compound  space group  functional  E<sub>g</sub>,dir − E<sub>g</sub> (HSE06+SOC) [eV]  SOC-induced band gap narrowing (HSE06) [eV]
CaPdTeO6  P-31c  HSE06 with spin-orbit coupling  0.00  0.01
normal spinel MgIn<sub>2</sub>S<sub>4</sub>  -  HSE06 with spin-orbit coupling  0.00  0.02
Bi<sub>4</sub>As<sub>2</sub>S<sub>3</sub>  P-3m1, no. 164  HSE06 with spin-orbit coupling  0.20  0.83
La<sub>3</sub>BiS<sub>6</sub>  R-3, no. 148  HSE06 with spin-orbit coupling  0.16  0.76
Bi<sub>2</sub>GeS<sub>4</sub>  R-3m, no. 166  HSE06 with spin-orbit coupling  0.02  0.49
Sr<sub>3</sub>Al<sub>2</sub>P<sub>4</sub>  C2/c, no. 15  HSE06 with spin-orbit coupling  0.00  0.00
stibnite-type BiSbSe<sub>3</sub>  -  HSE06 with spin-orbit coupling  0.06  0.38
Cu<sub>2</sub>CdGeTe<sub>2</sub>S<sub>2</sub>  Pmn2<sub>1</sub>, no. 31  HSE06 with spin-orbit coupling  0.00  0.10
LaAlTeO<sub>6</sub>  P312, no. 149  HSE06 with spin-orbit coupling  0.27  0.01
InAs  -  HSE06 with spin-orbit coupling  0.00  0.13
Cs<sub>2</sub>Se<sub>2</sub>  Immm, no. 71  HSE06 with spin-orbit coupling  0.19  0.03
Ag<sub>2</sub>GeTe<sub>2</sub>Se  Cmc2<sub>1</sub>, no. 36  HSE06 with spin-orbit coupling  0.02  0.07
chalcopyrite ZnSiAs2  I-42d  HSE06 with spin-orbit coupling  0.00  0.07
BaMg<sub>2</sub>Sb<sub>2</sub>  P-3m1, no. 164  HSE06 with spin-orbit coupling  0.79  0.23
Ba2Pb(AsO4)2  R-3m  HSE06 with spin-orbit coupling  0.22  0.45
BiScSe<sub>3</sub>  P2<sub>1</sub>/m, no. 11  HSE06 with spin-orbit coupling  0.31  0.68